First-principles data

interstitial H near the interface of nitrided SiO2 on the polar faces of 4H-SiC (4.7 Å into the 4H-SiC from interface 2, the C face, (000-1), of 4H-SiC against nitrided SiO2, bonded to 1 C at charge +1, bonded to 4 Si at charge -1) was studied in HISS (remark: one site in one model; its depth differs with its charge; the same calculation in HSE06 missed its lab check), where its position of the +1/-1 charge transition level relative to the valence-band maximum of 4H-SiC equals 2.15 eV.